Simulation summary

## BiCa$_2$Li$_2$Sb (P$\bar{6}$m2)
r²SCAN+rVV10 results
hull distance: 30 meV/atom
crystal binding energy relative to isolated atoms: 3.18 eV atom⁻¹
crystallographic density D$_x$: 4.69 g/cm3
spin-orbit-corrected formation energy per atom: -0.997 eV atom⁻¹

## Ir$_3$Mn (Pmmn)
r²SCAN results
plasma frequency: 3.43 eV
rms Fermi velocity ⟨v_F²⟩^(1/2): 2.42 ×10⁵ m/s
product of resistivity and mean free path: 11.3 ×10⁻¹⁶ Ω m²
minimum unscreened plasma frequency: 1.84 eV
largest principal plasma frequency: 4.38 eV
ρλ product along the best axis: 7.05 ×10⁻¹⁶ Ω m²

## InAg$_3$F$_7$ (Cm)
r²SCAN results
net magnetization: 0.09 Bohr magnetons per atom

## Pt$_5$RhY$_8$ (I$\bar{4}$)
r²SCAN results
plasma frequency: 2.78 eV
rms Fermi velocity ⟨v_F²⟩^(1/2): 3.78 ×10⁵ m/s
product of resistivity and mean free path: 28.2 ×10⁻¹⁶ Ω m²
minimum unscreened plasma frequency: 2.66 eV
largest principal plasma frequency: 2.84 eV
ρλ product along the best axis: 27.7 ×10⁻¹⁶ Ω m²

## YbOBr (P4/nmm)
r²SCAN+rVV10 results
number of 4p electrons per bromine atom in filled states: 5.3
centroid of the occupied Br 4p PDOS (E$_{VBM}$ = 0): -1.74 eV

## ZnAgIrMg (F$\bar{4}$3m)
r²SCAN results
density of states at the Fermi level: 0.32 per eV per atom

## PuBeCsS$_3$ (P2$_1$/m)
r²SCAN+rVV10 results
conduction-band effective mass: 19.00 m_0

## UFe2Al10 (Cmcm)
r²SCAN results
mean atomic volume: 15.3 Å^3/atom

## UBi$_2$Cs$_2$S$_6$ (C2/m)
r²SCAN+rVV10 results
number of 5f electrons per uranium atom in filled states: 2.9
centroid of the occupied U 5f PDOS (E$_{VBM}$ = 0): -0.70 eV
number of 3p electrons per sulfur atom in filled states: 4.7
centroid of the occupied S 3p PDOS (E$_{VBM}$ = 0): -2.71 eV

## C24H32I6N4Pb (P-1)
r²SCAN+rVV10 results
hull distance: 127 meV/atom
crystal binding energy relative to isolated atoms: 4.50 eV atom⁻¹
crystallographic density D$_x$: 2.78 g/cm3
spin-orbit-corrected formation energy per atom: -0.156 eV atom⁻¹

## AgCrGeS3 (Cmcm)
r²SCAN results
mean net atomic charge of Ag from Bader analysis: 0.34 e
mean net atomic charge of Cr from Bader analysis: 1.41 e
mean net atomic charge of Ge from Bader analysis: 0.88 e
mean net atomic charge of S from Bader analysis: -0.88 e

## Co$_2$CaGeAs (I4mm)
r²SCAN results
EFG tensor eigenvalue V$_{zz}$ for Ca: -1.25 ×10²¹ V/m²
Ca quadrupolar asymmetry parameter η$_Q$: 0.27
magnitude of e²qQ/h at the Ca site: 1.23 MHz
highest-frequency Ca NQR line: 0.262 MHz
EFG tensor eigenvalue V$_{zz}$ for Co: -2.58 ×10²¹ V/m²
Co quadrupolar asymmetry parameter η$_Q$: 0.56